tetragonal TiTaN2 (No. 123)
functional: PBE
length of lattice vector a: 3.075 Å
unit-cell parameter c: 4.324 Å
density ρ: 10.43 g/cm3
average nearest-neighbor distance: 2.162 Å

AgAu2Sn (Pmm2)
functional: PBEsol
density of states within about 0.2 eV of the Fermi energy: 0.283 states/eV per atom

orthorhombic W4Ag3 (No. 42)
functional: EAM (force field)
lowest ω_opt(Γ) (< 0 if imaginary): 11.45 cm⁻¹

rhombohedral TiTaNb2Ir8 (No. 160)
functional: r2SCAN+rVV10
remark: doubtful: it includes the strain energy of another functional's geometry
formation energy: -0.29 eV per atom

tetragonal BaNbMnSb2 (No. 119), in the unit cell of BaNbMnAs2
functional: optB88-vdW
net spin moment: 0.35 μB/atom

Li8HfO6 (R-3), +3% biaxial strain in the (0001) plane
functional: PBEsol
volume: 9.1 Å^3/atom

trigonal TiGe (No. 164)
functional: r2SCAN
density ρ: 4.915 g/cm3
average nearest-neighbor distance: 2.504 Å
length of lattice vector a: 4.340 Å
unit-cell parameter c: 9.984 Å
mean distance between the titanium site and the 4 closest atoms: 2.589 Å
expt.: TiGe (orthorhombic, Pmm2): density 5.86 g/cm³

IrCuSbAs (P3m1), on the lattice of CoCuSbAs
functional: PBEsol
average nearest-neighbor distance: 2.485 Å
mean distance between the iridium site and the 8 closest atoms: 2.540 Å

trigonal CdZn3Te4 (No. 156)
functional: PBE+D4
calculated energy gap: 0.92 eV

monoclinic YLuSi2O7 (No. 12), -1% (100) biaxial strain
functional: PBEsol
hole conductivity effective mass (directional harmonic mean): 2.870 m₀
strain energy per atom: 1.849 meV/atom
average in-plane stress (tensile positive): -2.132 GPa

tetragonal MoSiC2 (No. 115), +1% (001) biaxial strain
functional: PET-OMAD-S (machine-learned potential)
strain energy per atom: 1.492 meV/atom
average in-plane stress (tensile positive): 2.020 GPa

Zr2Rh4AlBi (R-3m)
functional: PBEsol
volume: 16.7 Å^3/atom

tetragonal Sn2SSe (No. 123)
functional: PBEsol
formation energy: -0.44 eV per atom

orthorhombic CoNi2B3 (No. 63)
functional: PBE
density of states within about 0.4 eV of the Fermi energy: 0.419 states/eV per atom
ΔE relative to the Amm2 configuration: 0.887 meV/atom

orthorhombic Cd2SSe (No. 38)
functional: rev-vdW-DF2
formation energy: -0.43 eV per atom

Ga4PAs3 (R3m), -1.5% uniaxial strain along [0001]
functional: GFN1-xTB (tight binding)
volume: 23.4 Å^3/atom